Calculated properties

Crystal	Symmetry	Functional	Electron band mass [m_0]
C6H2F4O2	P21/c	PBEsol+D3(BJ)	0.63